At the r²SCAN with HSE06 band edges level, a F_O center in scheelite-type potassium periodate shows a zero-phonon line (ZPL) for hole capture at q = 0 of 2.38 eV, an E_rel (h⁺ capture at q = 0) of 1.67 eV, a mean phonon energy ħω for hole capture at q = 0 of 32 meV, a lower bound on the Huang–Rhys factor S for hole capture in charge state 0 of 52.3 and a classical barrier height Eb for nonradiative h⁺ capture at q = 0 of 0.08 eV.

According to DFT (r2SCAN), the N_O-N_O complex in hexagonal lanthana (remark: N_O–N_O(+4) may not be converged; the host may rearrange around N_O(+2); a level of N_O–N_O may be missing) has an E_bind (isolated defects minus complex) for (N_O–N_O)^•••• from N_O^•• + N_O^•• of 4.01 eV.

At the hybrid DFT (HSE06) level, Ga migration by the interstitial mechanism in ZnO (wurtzite, charge +3) (remark: In r2SCAN a form with the displaced host atom further from the guest, or the host further rearranged, lies up to 0.3 eV below the lowest compact form; this method missed its lab check) shows an activation energy for migration in the (0 0 1) plane of 1.40 eV.

According to DFT (r2SCAN), the (10-11) face of NdAu3Al7 [R-3c] (top layer AuAl, then Nd) has a work function Φ of 3.81 eV.

At the r²SCAN with HSE06 band edges level, an O_As center in VRuAs [F-43m] shows a zero-phonon line for electron capture in charge state 0 of 0.64 eV, a lattice relaxation energy for electron capture by the 0 charge state of 0.05 eV, a vertical emission energy for radiative electron capture by the 0 state of 0.59 eV and a PL FWHM (300 K, electron capture, initial charge 0) of 0.12 eV.

At the r²SCAN+rVV10 level, the (100) face of strontium bromide [Pnma] (top layer Br, then Br and Sr) shows a Br surface-atom displacement along the outward normal, referenced to the slab center of -0.02 Å.

According to r²SCAN with HSE06 band edges, a C_N center in Be2PN3 [Cmc21] (site 4a at 0 0.35 0.86, in the growth that favours it most) has a defect formation energy with EF halfway between the VBM and CBM of 0.87 eV.

According to r²SCAN+rVV10, the (021) face of YAlC [Cmcm] (top layer Y, then AlC) has an Y surface-atom displacement along the outward normal, referenced to the slab center of -0.07 Å.

According to hybrid DFT (HSE06), a F_S center in HgZnS2 [P-4m2] has a (+/-) transition level above the valence band of 1.37 eV and a (+/-) transition level below the conduction band of 0.17 eV.

According to hybrid DFT (HSE06), Mg on La's site in La2YRhO6 [P21/c] has a (0/-) acceptor level above the valence band of 0.48 eV and a (0/-) acceptor level below the conduction band of 3.15 eV.

At the hybrid DFT (HSE06) level, the (110) face of InAlN2 [Pna21] (top layer InN, then InN, from the bulk band edges) shows an electron affinity of 3.24 eV.

At the r²SCAN with HSE06 band edges level, a Si_Al center in Ga3AlN4 [Pm] (in the growth that favours it most) shows a charge-state +1 formation energy (EF at the VB maximum) of -2.22 eV and a charge-state 0 formation energy (EF at the VB maximum) of 1.46 eV.